Simulation summary

stannite Cu2ZnGeS4, [001] axis strained uniaxially by +1.6% / hybrid DFT (HSE06) / cell volume per atom 19.0 Å^3/atom